Computed values

Within r²SCAN, a (010)-oriented surface of Sr$_{3}$Pt$_{2}$O$_{6}$ in #15 (top layer half a plane of Pt, then PtO$_{4}$) is found to have a position of filled surface states above the valence band edge of 0.28 eV, an energy of the lowest unoccupied surface state below the CBM of 1.85 eV and an average surface stress (f$_{xx}$ + f$_{yy}$)/2 (positive in tension) of 0.2 N/m.
Within r²SCAN, a hole trapped by its own lattice distortion in La$_{2}$O$_{2}$Se in #164 is found to have a trapping energy E$_{trap}$ of 0.03 eV, a level energy relative to the VBM (E − E$_{VBM}$) of 0.63 eV and an energy cost of the lattice distortion of 0.60 eV.
Within r2SCAN+rVV10 with HSE06 band edges, a missing H atom in C$_{10}$H$_{18}$N$_{2}$O$_{8}$Zn in #14 (Wyckoff 4e, x = 0.16, y = 0.24, z = 0.94) is found to have a ZPL position for hole capture by a center of charge -1 of 3.14 eV, a Franck–Condon relaxation energy on hole trapping by the -1 charge state of 1.23 eV, a mean energy of the phonons coupled to hole capture by a centre of charge -1 of 114 meV, a classical hole capture barrier (q = -1) of 0.75 eV, an emission peak energy for radiative hole capture in charge state -1 of 1.91 eV and a luminescence band width at 300 K for capture of a hole by the defect with charge -1 of 0.89 eV.
Within r2SCAN with HSE06 band edges, a missing Cu atom in CaCuAs in #194 (defect formation energy minimized over growth conditions) (remark: Its formation energy is below zero at every Fermi level, so either the crystal takes up this defect in bulk, or a competing phase that would limit it isn't listed) is found to have a formation energy in the 0 charge state with the Fermi level at the valence band maximum of -0.26 eV and a formation energy in the -1 charge state with the Fermi level at the valence band maximum of -0.25 eV.
Within RPA+ on r2SCAN's orbitals, In hopping between interstitial positions in diamond-cubic Si (singly positive) (remark: r2SCAN's gap at that k-point is only 0.27 eV in one structure, and the RPA is unsure at small gaps) is found to have a migration energy for three-dimensional diffusion of 1.11 eV.
Within HSE, a (001)-oriented surface of FeMo$_{2}$S$_{4}$ in #15 (top layer half a plane of Fe, then S, from the bulk band edges) is found to have an electron affinity (EA) of 2.87 eV.
Substitutional O on the N site in C$_{28}$H$_{16}$Cu$_{2}$FeN$_{12}$ in #2 (Wyckoff position 2i (0.2, 0.79, 0.02), chemical potentials set by the decomposition products) was studied in r2SCAN+rVV10 with HSE06 band edges, where its E$_{form}$ (E$_{F}$ at midgap) equals 1.88 eV.
The (010) surface of Pr(SO4)Cl in P21/c (ending in O (out of SO2) over Cl, SO (out of SO2), O, O, Pr, Pr, O, O and SO2, from the bulk band edges) was studied in HSE (remark: 4f levels left out), where its ionization potential (IP) equals 9.52 eV.